DFT results

DFT-r2SCAN gives In2IBr (space group C2/m) an ε$_{inf}$ of 7.49, a lowest optical phonon frequency at Γ of 19 cm-1, an ω$_{max}$(Γ) with LO–TO splitting of 123 cm-1 and an average polar-mode frequency ⟨ω⟩ of 37 cm-1.